According to HSE06+D3(BJ), a silver atom occupying an indium lattice site (site 1 of 2) in ε-InSe [P-6m2, hexagonal] (1 out of 16) (remark: doubtful: it includes the strain energy of another functional's geometry) has a ΔE_sub of 2.38 eV.
According to BEEF-vdW, an iron atom occupying a silicon lattice site in orthorhombic Mg2GeSiN4 [Pmn21, orthorhombic] (1 out of 4) has a ΔE_sub of 4.54 eV.
At the HSE06 level, a cadmium atom occupying a chromium lattice site in monoclinic AgCrTiS4 [P2/m, monoclinic] (1 out of 4) (remark: doubtful: it includes the strain energy of another functional's geometry) shows a ΔE_sub of 3.05 eV.
At the r2SCAN+rVV10 level, B substituting for O in LaCr4Cu3O12 [Im-3] (1 in 24) (remark: doubtful: it includes the strain energy of another functional's geometry) shows a ΔE_sub of 5.67 eV.
According to PET-OMat-S (machine-learned potential), Mn substituting for Fe (site 2 of 3) in Fe3Pt4Ni [Pmma] (1 in 12) has a ΔE_sub of -0.24 eV.
At the r2SCAN+SOC level, an antimony atom occupying a bismuth lattice site in monoclinic La4Bi2AsN2 [C2/m, monoclinic] (1 out of 6) (remark: doubtful: it includes the strain energy of another functional's geometry) shows a ΔE_sub of -0.19 eV.
At the PET-OMat-S (machine-learned potential) level, a silicon atom occupying a carbon lattice site (site 2 of 3) in rhombohedral Ti4VAl2C3 [R3m, rhombohedral] (1 out of 12) shows a ΔE_sub of 3.71 eV.
At the rVV10 level, Se substituting for I in ZrVI6 [P-31m] (1 in 18) (remark: not the ground state) shows a ΔE_sub of 0.79 eV.